Calculated properties

Hf3Mn2Ir intermetallic in P4/mmm by PBEsol+DMFT → maximum dynamically screened moment of a d shell in the paramagnetic state 0.394 Bohr magnetons, maximum instantaneous local moment of a d shell 1.841 Bohr magnetons, mass enhancement factor 1.366
Mg2LaAu4Zn intermetallic in R-3m, (11-20) surface, 4.5 Å film by r2SCAN → average nearest-neighbour interatomic distance 2.734 angstrom, vertical distance between the film's topmost and bottommost nuclei 3.105 angstrom, shortest nearest-neighbor distance 2.674 angstrom
BaPd2Sb2 (barium palladium antimonide) in P4/nmm by PBEsol → computed band gap E_g 0.00 eV
Pt2NiAg, (11-20) film, about 8 Å thick, with Zn for the outermost Ag by HSE12 (remark: doubtful: the cells may be in different spin or electronic states, so their differences needn't come from the stated change) → DOS near E_F (about ±0.2 eV) 0.227 states/eV per atom, spin polarisation near the Fermi level -11.55 %, maximum local spin moment 1.512 Bohr magnetons
ZrRhGe (zirconium rhodium germanide) in Pnma by OFR2 (remark: doubtful: it includes the strain energy of another functional's geometry) → ΔH_f -0.96 eV/atom
Y8GeAs4S3 in R-3m, neutral Y monovacancy (next to 3 As, 1 Ge and 2 S), 32-atom cell by PBEsol → DOS near E_F (about ±0.4 eV) 0.250 states/eV per atom
Sc4Cu2ZnAl intermetallic in R-3m, neutral antisite Zn on the Cu sublattice, 32-atom cell by HSE06 → DOS near E_F (about ±0.4 eV) 0.521 states/eV per atom
Ta3Cr intermetallic, (110)-cut slab, about 9 Å thick, with Mo for the outermost Cr by r2SCAN → vacuum work function 4.83 eV
Ni2Zr2Ge3 (nickel zirconium germanide) in P21/m, Ni-site Au, 1 in 8 by r2SCAN → substitutional energy 1.22 eV
Zn2SeTe in P3m1 by DD-r2SCANH → computed largest gap near E_F 1.783 eV, computed gap between the highest occupied and lowest unoccupied levels 1.783 eV [expt.: ZnSe0.5Te0.5 (alloy, F-43m): band gap = 2.3 eV]
BaBi2As in C2/m by revTPSS (remark: doubtful: it includes the strain energy of another functional's geometry) → ΔH_f -0.51 eV/atom
Li3OsO4 (lithium osmium oxide) in C2/m by SevenNet-l3i5 (machine-learned potential) (remark: not the ground state; without LO-TO splitting) → highest Γ-point phonon frequency 690 1/cm
hexagonal yttrium indium oxide in P63cm, In-site vanadium, 1 in 6 by PBEsol → substitutional energy -1.04 eV
CoPt2Al4 intermetallic in R-3m, (0001) surface, 13.5 Å film by HSEsol+SOC (remark: doubtful) → vacuum work function 4.45 eV
MnFeRhSi (manganese iron rhodium silicide) in F-43m by PET-OMat-S (machine-learned potential) (remark: doubtful: the cell and its end members may not have kept one structure) → mixing energy relative to MnFe2Si and MnRh2Si in the Fm-3m structure 35.08 meV atom⁻¹
La2PtPd2 in Immm, (001) surface, 12.1 Å film by vdW-DF3-opt2 (remark: doubtful: it includes the strain energy of another functional's geometry) → γ_surf 1.55 J m⁻²